crystal  space group  case  method  remark  result
Sc2CoIn  P4/mmm  (110) surface, 8.9 Å film  DFT-LDA  doubtful: it includes the strain energy of another functional's geometry  surface energy 1.59 J/m²
cubic Ni$_2$As  Fm$\bar{3}$m, No. 225  substitutional platinum on the nickel site, 1/16 substitution  r²SCAN+rVV10  -  average DOS within approximately ±0.4 eV of the Fermi level 0.774 states/eV per atom